Task: estimate the r2SCAN result for BaSrYSbO6 in F-43m.
Answer: V/N 15 Å³/atom

Task: estimate the PBEsol result for La3RuIn in P63/mmc, #194.
Answer: V/N 29 Å³/atom

Task: estimate the r2SCAN result for Ba2ZnSe3 in Pnma, #62.
Answer: V/N 30 Å³/atom

Q: What does r²SCAN+U+rVV10 give for K6Li2MnW6O24·12H2O in R-3m, #166?
A: The V/N is 11 Å³/atom.

Q: What does r2SCAN give for Sr2OTe in P4/nmm, #129?
A: The V/N is 31 Å³/atom.

Task: estimate the r2SCAN result for YFe4Si2 in Pnnm, #58 (no spin).
Answer: V/N 13 Å³/atom

Task: estimate the r2SCAN result for Cs3OBr in Pm-3m, #221.
Answer: V/N 39 Å³/atom

Task: estimate the r2SCAN result for LiAg2Cl3 in Cmc21.
Answer: V/N 24 Å³/atom